Computed values

Q: What does PET-OMAD-S (machine-learned potential) give for CsCl (space group Pm-3m) (-4.5% biaxial strain in the (110) plane, other dimensions held)?
A: The energy difference ΔE with respect to the unstrained lattice is 22.08 meV atom⁻¹ and the average in-plane normal stress (+ tensile, − compressive) is -2.708 GPa.

Task: estimate the PET-OMAD-S (machine-learned potential) result for Ge5 Si1 (space group Imm2) ((001) plane strained biaxially by -0.75%).
Answer: energy difference ΔE with respect to the unstrained lattice 0.899 meV atom⁻¹ and average in-plane normal stress (+ tensile, − compressive) -0.877 GPa

Q: What does PBE+D3(BJ) give for Cl1 Cu1 P1 Sb1 (space group P3m1) ((0001) plane strained biaxially by -1.5%)?
A: The energy difference ΔE with respect to the unstrained lattice is 3.301 meV atom⁻¹.

Task: estimate the DFT-PBE result for ordered InP0.2As0.4Sb0.4 (space group Imm2) (+3% equibiaxial strain in (001), other strain components zero).
Answer: energy difference ΔE with respect to the unstrained lattice 16.35 meV atom⁻¹ and average in-plane normal stress (+ tensile, − compressive) 2.592 GPa